Simulation summary

At the r2SCAN+rVV10 level, the reaction O-H* + SiH2Cl2 → O-SiH2Cl* + HCl (first ligand exchange) on wurtzite-phase ZnO(0001) ALD starting surface with 5.6 bridging hydroxyls (OH) per nm² (1.08 nm² supercell) (remark: the polar slab has an unscreened field; the saddle covers only part of the step) shows a TS distance between the H and Cl atoms that become bonded of 2.23 Å, a TS distance between the Si and O atoms that become bonded of 1.66 Å, a TS bond length of the O–H bond that is cleaved of 0.98 Å, a TS bond length of the Si–Cl bond that is cleaved of 2.82 Å and a lower bound on ν‡ (imaginary mode, absolute value) of 110 cm^-1. According to r2SCAN+rVV10, the reaction O-H* + HfCpCl3 → O-Hf(C5H5)Cl2* + HCl (HfCpCl3 = trichloro(cyclopentadienyl)hafnium) on a-Ta2O5 slab with 4.7 surface OH per nm² (surface cell area 1.27 nm²) (remark: one patch of a glass that a learned potential made; other bonds change too; the slab has a lower form) has a H–Cl separation at the saddle point for the bond that forms of 1.48 Å, a Hf–O separation at the saddle point for the bond that forms of 1.96 Å, a dTS(O–H) of the bond cleaved in the reaction of 1.32 Å, a dTS(Hf–Cl) of the bond cleaved in the reaction of 3.50 Å, a lower limit on the imaginary-mode wavenumber at the TS of 360 cm^-1 and a zero-point energy difference between the transition state and the separated reactants of -0.11 eV. At the r2SCAN+rVV10 level, the reaction O-H* + SiH3Cl → O-SiH3* + HCl on methylated a-SiO2 slab modeling SiOCH, bearing 2.8 Si-CH3 groups and 1.4 OH groups per nm² (surface cell area 1.45 nm²) (remark: one patch of a glass that a learned potential made; the slab may have a lower form) shows a H–Cl separation at the saddle point for the bond that forms of 2.16 Å, a Si–O separation at the saddle point for the bond that forms of 1.94 Å, a dTS(O–H) of the bond cleaved in the reaction of 0.98 Å, a dTS(Si–Cl) of the bond cleaved in the reaction of 2.28 Å, a lower limit on the imaginary-mode wavenumber at the TS of 161 cm^-1 and a zero-point energy difference between the transition state and the separated reactants of 0.05 eV. At the r2SCAN+rVV10 level, the reaction O-H* + MoOCl4 → O-MoOCl3* + HCl on amorphous WO3 with 4.1 OH per nm² (a model of tungsten's native oxide) (1.46 nm² cell) (remark: one patch of a glass that a learned potential made; the saddle may be that of another motion) shows a H–Cl separation at the saddle point for the bond that forms of 1.31 Å, a Mo–O separation at the saddle point for the bond that forms of 1.95 Å, a dTS(O–H) of the bond cleaved in the reaction of 1.69 Å, a dTS(Mo–Cl) of the bond cleaved in the reaction of 3.99 Å, a lower limit on the imaginary-mode wavenumber at the TS of 18 cm^-1 and a zero-point energy difference between the transition state and the separated reactants of -0.07 eV. At the r2SCAN+rVV10 level, the reaction O-H* + HfCl4 → O-HfCl3* + HCl (first ligand exchange) on hydroxylated α-Al2O3(0001) surface (15.3 bridging OH nm⁻²) (1.37 nm² supercell) shows a TS distance between the H and Cl atoms that become bonded of 1.40 Å, a TS distance between the Hf and O atoms that become bonded of 2.07 Å, a TS bond length of the O–H bond that is cleaved of 1.51 Å, a TS bond length of the Hf–Cl bond that is cleaved of 3.00 Å and a lower bound on ν‡ (imaginary mode, absolute value) of 216 cm^-1. According to r2SCAN+rVV10, the reaction O-H* + MoO2Cl2 → O-MoO2Cl* + HCl (first ligand exchange) on GaAs(110) passivated with OH on Ga and H on As, one on each top-layer atom (1.35 nm² supercell) has a TS distance between the H and Cl atoms that become bonded of 1.49 Å, a TS distance between the Mo and O atoms that become bonded of 1.95 Å, a TS bond length of the O–H bond that is cleaved of 1.28 Å, a TS bond length of the Mo–Cl bond that is cleaved of 3.33 Å and a lower bound on ν‡ (imaginary mode, absolute value) of 401 cm^-1. At the r2SCAN+rVV10 level, the reaction S-H* + MoO2Cl2 → S-MoO2Cl* + HCl (first ligand exchange) on SH/H-terminated Ge(100)-(2×1), one of each per dimer, with all SH groups on the same side of the dimer row (1.28 nm² supercell) shows a TS distance between the H and Cl atoms that become bonded of 1.51 Å, a TS distance between the Mo and S atoms that become bonded of 2.50 Å, a TS bond length of the S–H bond that is cleaved of 1.67 Å, a TS bond length of the Mo–Cl bond that is cleaved of 2.66 Å and a lower bound on ν‡ (imaginary mode, absolute value) of 375 cm^-1. According to r2SCAN+rVV10, the reaction O-H* + HfCl4 → O-HfCl3* + HCl on native oxide of molybdenum, modeled as amorphous MoO3 with 4.1 OH per nm² (surface cell area 1.46 nm²) (remark: one patch of a glass that a learned potential made) has a H–Cl separation at the saddle point for the bond that forms of 1.42 Å, a Hf–O separation at the saddle point for the bond that forms of 2.15 Å, a dTS(O–H) of the bond cleaved in the reaction of 1.40 Å, a dTS(Hf–Cl) of the bond cleaved in the reaction of 2.66 Å, a lower limit on the imaginary-mode wavenumber at the TS of 205 cm^-1 and a zero-point energy difference between the transition state and the separated reactants of -0.10 eV. According to r2SCAN+rVV10, the reaction O-H* + O-HfCl3* → (O)2HfCl2* + HCl (later ligand exchange; following O-H* + HfCl4 → O-HfCl3* + HCl; the grafted Hf is bonded to two O and one OH of the surface) on hydroxylated monoclinic-phase HfO2 (-111), OH site density 2.3 per nm² terminal plus 2.3 per nm² bridging (1.31 nm² supercell) has a TS distance between the H and Cl atoms that become bonded of 1.31 Å, a TS bond length of the O–H bond that is cleaved of 2.09 Å, a R(Hf-Cl) in the transition-state geometry, shorter of the two bonds broken of 2.91 Å, a TS bond length of the longer of the two Hf–Cl bonds that are cleaved of 3.17 Å and a lower bound on ν‡ (imaginary mode, absolute value) of 279 cm^-1. According to r2SCAN+rVV10, the reaction O-H* + MoO2Cl2 → O-MoO2Cl* + HCl (first ligand exchange) on hydroxylated bixbyite In2O3(111) with 3.4 bridging OH/nm² (1.78 nm² supercell) has a TS distance between the H and Cl atoms that become bonded of 1.42 Å, a TS distance between the Mo and O atoms that become bonded of 1.81 Å, a TS bond length of the O–H bond that is cleaved of 1.38 Å, a TS bond length of the Mo–Cl bond that is cleaved of 3.50 Å and a lower bound on ν‡ (imaginary mode, absolute value) of 96 cm^-1. At the r2SCAN+rVV10 level, the reaction O-H* + HfCl4 → O-HfCl3* + HCl (first ligand exchange) on Si(111), with one OH on each top Si atom (1.15 nm² cell) (remark: the saddle covers only part of the step) shows a TS distance between the H and Cl atoms that become bonded of 1.84 Å, a TS distance between the Hf and O atoms that become bonded of 2.27 Å, a TS bond length of the O–H bond that is cleaved of 1.01 Å, a TS bond length of the Hf–Cl bond that is cleaved of 2.82 Å and a lower bound on ν‡ (imaginary mode, absolute value) of 38 cm^-1. According to r2SCAN+rVV10, the reaction S-H* + HfCl4 → S-HfCl3* + HCl (first ligand exchange) on zinc-blende ZnS(110), with one H2S for each top Zn, a third of them split into SH and H (1.22 nm² cell) has a TS distance between the H and Cl atoms that become bonded of 1.32 Å, a TS distance between the Hf and S atoms that become bonded of 2.66 Å, a TS bond length of the S–H bond that is cleaved of 2.22 Å, a TS bond length of the Hf–Cl bond that is cleaved of 2.90 Å and a lower bound on ν‡ (imaginary mode, absolute value) of 44 cm^-1. According to r2SCAN+rVV10, the reaction O-H* + HfCp2Cl2 → O-Hf(C5H5)2Cl* + HCl (HfCp2Cl2 = dichlorobis(cyclopentadienyl)hafnium) on TiN(111) capped by 1 ML O in the next-layer N positions, with one in three O bearing H (surface cell area 0.93 nm²) has a H–Cl separation at the saddle point for the bond that forms of 1.70 Å, a Hf–O separation at the saddle point for the bond that forms of 2.35 Å, a dTS(O–H) of the bond cleaved in the reaction of 1.06 Å, a dTS(Hf–Cl) of the bond cleaved in the reaction of 3.33 Å, a lower limit on the imaginary-mode wavenumber at the TS of 56 cm^-1 and a zero-point energy difference between the transition state and the separated reactants of -0.04 eV. At the r2SCAN+rVV10 level, the reaction O-H* + TiCl4 → O-TiCl3* + HCl (first ligand exchange) on amorphous InGaZnO4 with an areal OH density of 6.9 groups/nm² (1.16 nm² supercell) (remark: one patch of a glass that a learned potential made; other bonds change too) shows a TS distance between the H and Cl atoms that become bonded of 1.38 Å, a TS distance between the Ti and O atoms that become bonded of 1.84 Å, a TS bond length of the O–H bond that is cleaved of 1.53 Å, a TS bond length of the Ti–Cl bond that is cleaved of 2.76 Å and a lower bound on ν‡ (imaginary mode, absolute value) of 268 cm^-1.